Calculated properties

optB88-vdW//rev-vdW-DF2 predicts that the surface reaction Si(CH3)2(OC(CH3)(CHC(CH3)(O)))(ads) → Si(CH3)(OC(CH3)(CHC(CH3)(O)))(ads) + CH3(ads) on Ru(0001) (remark: the same calculation in rev-vdW-DF2 missed its lab check) has an Ea from the adsorbed reactant of 0.29 eV.